Simulation summary

α-quartz SiO2(0001) surface with a coverage of 9.7 F per nm², etch step (*O)2SiF2 + Cl2(g) → (*O)SiClF2 + *OCl (Cl2 breaking the Si-O back bond), cell area 1.44 nm²; ωB97M-V//r2SCAN+rVV10 with a CCSD(T) cluster correction (remark: r2SCAN+rVV10 missed its lab check on barriers; a lower path may exist); activation barrier relative to the adsorbed state 3.28 eV; transition-state energy relative to the separated reactants 3.09 eV; reverse activation barrier, Ea,rev 1.13 eV; overall activation energy, taken as the largest climb from any state to a later one 3.28 eV